* Ga2InAlPSb3 (No. 6): DFT-PBEsol shear modulus (Hill average) 27.34 GPa, Young's modulus (Hill average) 70.15 GPa, highest zone-centre vibration of the computed cell 366.7 cm⁻¹, energy of mixing from In2Ga2PSb3 and Al2Ga2PSb3 in the Amm2 structure 5.776 meV/atom, Poisson's ratio (Hill average) 0.283, Vickers hardness (empirical estimate) 4.129 GPa
* intermetallic Ni6CuAgAl4 (No. 139): TM volume 11.8 Å³ per atom
* yttrium manganese vanadium silicide YMnVSi2 (No. 119): PET-OMat-S (machine-learned potential) lowest optical phonon at the zone centre (negative if imaginary) 80.82 cm⁻¹
* PoSbBr (No. 156): DFT-PBEsol calculated widest gap near the Fermi level 0.341 eV, calculated gap between filled and empty levels 0.341 eV
* intermetallic W2Co3Ni3 (No. 155), (10-10) facet, 7.7 Å thick film: WC density of states within about 0.2 eV of the Fermi level 1.046 states/eV per atom, spin polarisation near the Fermi level -12.78 %, largest spin moment on one atom 1.287 μB
* intermetallic YSc4Ir5 (No. 123): DFT-PBEsol volume 16.8 Å³ per atom
* bismuth oxysulfide (No. 58), (100) facet, 5.7 Å thick film: DFT-PBEsol electron affinity 4.13 eV
* tantalum molybdenum carbide TaMo2C2 (No. 127): DFT-PBEsol density of states within about 0.4 eV of the Fermi level 0.557 states/eV per atom, shear modulus (Hill average) 50.55 GPa, Young's modulus (Hill average) 144.2 GPa, elastic constant C11 405.2 GPa, elastic constant C12 385.6 GPa, elastic constant C13 214.8 GPa
* TiZr3Se2Te6 (No. 10): rev-vdW-DF2 volume 28.0 Å³ per atom
* wurtzite-stannite SnHgAg2Se4: DFT-HSE06 (remark: doubtful) calculated widest gap near the Fermi level 0.463 eV, calculated gap between filled and empty levels 0.463 eV
* magnesium cadmium sulfide Mg2CdS3 (No. 43), (010) facet, 18.1 Å thick film: DFT-HSE06 calculated band gap 3.62 eV
* GaIn6PAs6 (No. 160), O_i^0, vs. pure elements, 42 atoms/cell: mBEEF (remark: doubtful: it includes the strain energy of another functional's geometry) formation energy -1.03 eV
* Rb2TiCl4Br2 (I4/mmm), (100) surface, 14.3 Å film: HISS electron affinity 4.34 eV
* intermetallic Pt5Cu7 (No. 156), Li_Cu (site 6 of 7), Li doping level: 14.3%: OFR2 density of states within about 0.4 eV of the Fermi level 0.490 states/eV per atom
* selenium (No. 221), I_Se, substitution level 1/32: SCAN density of states within about 0.4 eV of the Fermi level 0.516 states/eV per atom
* Zn3Hg2SeTe4 (No. 8): DFT-r2SCAN lattice constant a 7.612 Å, lattice constant b 4.400 Å, lattice constant c 18.12 Å, density 6.557 g/cm³, mean distance to the nearest neighbour 2.629 Å, mean distance from Se to its 4 nearest neighbours 2.635 Å
* Cu4La2As3P (No. 38): DFT-r2SCAN volume 18.3 Å³ per atom
* ZrHfCN (No. 156), Cl_N (site 1 of 3), substitution level 1/9: r²SCAN+D3(BJ)-ATM substitution energy 3.73 eV
* intermetallic CrCo2 (No. 63): HSE12s calculated band gap 0.00 eV
* Sr5N2S2 (No. 12): PET-OMat-S+D3(BJ) (machine-learned potential) volume 24.8 Å³ per atom
* LaAsP (No. 14), (110) facet, 10.1 Å thick film: DFT-r2SCAN mean distance to the nearest neighbour 2.497 Å, distance between the film's outermost nuclei 9.387 Å, shortest distance between two atoms 2.246 Å
* Ba2Mg4SbAsBi2 (No. 8): DFT-HSE06 mean distance from Sb to its 4 nearest neighbours 2.916 Å, mean distance from As to its 4 nearest neighbours 2.775 Å
* Ca2MgTl4Al2 (C2/m): WC density of states within about 0.4 eV of the Fermi level 0.425 states/eV per atom
* Sn3HfS2Se6 (No. 10), P_S, substitution level 1/4: r²SCAN+rVV10 net spin moment of the cell 0.926 μB, largest spin moment on one atom 0.431 μB
* Hf3Ti2S4Se6 (Cm), sheet, 1 layer: rVV10 formation energy -1.25 eV per atom
* gadolinium platinum phosphide GdPtP (No. 187), (11-20) facet, 6.2 Å thick film: DFT-HSE06 work function 3.99 eV
* Mg2CuNiGe2 (Ibam), (010) surface, 18.5 Å film: OFR2 density of states within about 0.2 eV of the Fermi level 0.504 states/eV per atom
* intermetallic BaPdAgZn, (11-20)-cut slab, thickness ≈ 9 Å: DFT-HSE06 calculated band gap 0.00 eV
* intermetallic V5Sn (No. 65), (100) facet, 8.7 Å thick film: DFT-HSE06 density of states within about 0.2 eV of the Fermi level 0.721 states/eV per atom
* hafnium tin sulfide HfSnS4 (No. 11), two-dimensional crystal, 1L nanosheet: SevenNet-0+D3(BJ) (machine-learned potential) formation energy -1.04 eV per atom
* intermetallic Sc3Ru2Al (No. 123): optB88-vdW (remark: doubtful: it includes the strain energy of another functional's geometry) formation energy -0.65 eV per atom
* intermetallic TiMo5IrAg (No. 25), Au_Ag, substitution level 1/4: DFT-PBEsol density of states within about 0.4 eV of the Fermi level 0.992 states/eV per atom